{"compound": "Cu Σ3(111) grain boundary with O at interstitial site 3 (3-fold supercell)", "method": "LDA (CP2K, on a learned potential's structure, mesh ang: 28, transmission mesh ang: 130)", "RA [fΩ m²]": 1.643}
{"compound": "Σ = 3 (112) boundary in elemental copper", "method": "LDA (SIESTA, unrelaxed, basis: single-ζ polarised, mesh ang: 28, transmission mesh ang: 130)", "RA [fΩ m²]": 0.1}
{"compound": "(11-24) grain boundary in Ru with a vacancy at the tight site", "method": "r²SCAN (CP2K, on a learned potential's structure)", "RA [fΩ m²]": 0.767}
{"compound": "a Σ7 twist (111) grain boundary in Cu with its roomy atom taken out and S for its tight atom", "method": "LDA (CP2K, on a learned potential's structure)", "RA [fΩ m²]": 0.373}